Calculated properties

Within r2SCAN+rVV10, with independent particles, CuNiS2 (space group Cmc21) is found to have a k_film(365 nm) of 1.41 and a film refractive index at 365 nm of 1.81.

Within r2SCAN+U with the gap of HSE06, with independent particles, Ca2GeV2O8 (space group C2/m) is found to have a k_film(365 nm) of 0.23 and a film refractive index at 365 nm of 2.10.